{"formula": "antimony sulfobromide", "sg": "Pnma, #62", "xc": "OFR2", "formation energy [eV/atom]": -0.47}